First-principles data

At the RPBE + transition-state theory with r2SCAN vibrations level, Al on Ni's site paired with one Ni vacancy in Al3Ni (Pnma) (remark: the same calculation in r2SCAN missed its lab check on diffusion in compounds; a lower path may exist) shows a base-10 logarithm of the c-axis defect diffusivity in cm²/s at 300 °C of -22.9. According to RPBE + transition-state theory with r2SCAN vibrations, a Ni vacancy in Ni2Si (No. 62) (remark: the same calculation in r2SCAN missed its lab check on diffusion in compounds) has a log10(D_defect,b / cm² s⁻¹) at 300 °C of -9.4. According to RPBE + transition-state theory with r2SCAN vibrations, the Pt adatom on Al/Pt-terminated fluorite PtAl2(110) (ideal cut) (remark: the same calculation in r2SCAN missed its lab check on pure metals' adatoms; this ideal face wouldn't be stable in equilibrium) has a log10 of the single-defect diffusivity transverse to [-110] in cm² s⁻¹ at 300 °C of -21.5. According to PBEsol + transition-state theory with r2SCAN vibrations, the Si vacancy on the Si-terminated B20-RhSi(110) surface (ideal cut, lowest-energy termination) (remark: the same calculation in r2SCAN missed its lab check on pure metals' adatoms) has a log10 of the [001]-direction defect diffusion coefficient in cm²/s at 300 °C of -17.1, a log₁₀ δD (surface mass transport, cm³/s, 100 °C, along [001], stoichiometric) of -43.2, a log₁₀ δD (surface mass transport, cm³/s, 300 °C, along [001], stoichiometric) of -31.6 and a log₁₀ δD (surface mass transport, cm³/s, 400 °C, along [001], stoichiometric) of -28.4. According to r2SCAN + transition-state theory with r2SCAN vibrations, the Al adatom on Al/Li-terminated L12 Al3Li(110) (top atoms shifted to the lowest form found in the cut's own cell) (remark: this method missed its lab check on pure metals' adatoms; its lowest form is Al on Li's site plus Li adatom; this form of the face wouldn't be stable in equilibrium) has a log10 of the single-defect diffusivity transverse to [001] in cm² s⁻¹ at 300 °C of -6.2, a base-10 logarithm of the surface mass-transport coefficient δD in cm³ s⁻¹ across [001] at 100 °C, stoichiometric material of -22.1, a base-10 logarithm of the surface mass-transport coefficient δD in cm³ s⁻¹ across [001] at 300 °C, stoichiometric material of -17.5 and a base-10 logarithm of the surface mass-transport coefficient δD in cm³ s⁻¹ across [001] at 400 °C, stoichiometric material of -16.2. According to r2SCAN + transition-state theory with r2SCAN vibrations, Si–vacancy pair on the Ti sublattice in Ti5Si3 (No. 193) (remark: this method missed its lab check on diffusion in compounds; a lower path may exist; uses lower magnetic states in which it wasn't relaxed) has a log10 D_defect (cm²/s) at 300 °C, in-plane (⊥ c) of -26.3. At the RPBE + transition-state theory with r2SCAN vibrations level, the Al adatom on Al/Ta-terminated D022 Al3Ta(112) (ideal cut) (remark: the same calculation in r2SCAN missed its lab check on pure metals' adatoms; uses lower magnetic states in which it wasn't relaxed) shows a log10 of the single-defect diffusivity transverse to [11-1] in cm² s⁻¹ at 300 °C of -5.4, a base-10 logarithm of the surface mass-transport coefficient δD in cm³ s⁻¹ across [11-1] at 100 °C, stoichiometric material of -22.6, a base-10 logarithm of the surface mass-transport coefficient δD in cm³ s⁻¹ across [11-1] at 300 °C, stoichiometric material of -18.1 and a base-10 logarithm of the surface mass-transport coefficient δD in cm³ s⁻¹ across [11-1] at 400 °C, stoichiometric material of -16.9. According to r2SCAN + transition-state theory with r2SCAN vibrations, Si on V's site paired with one V vacancy in VSi2 (P6222) (remark: this method missed its lab check on diffusion in compounds; a lower path may exist; uses lower magnetic states in which it wasn't relaxed) has a base-10 logarithm of the c-axis defect diffusivity in cm²/s at 300 °C of -40.4.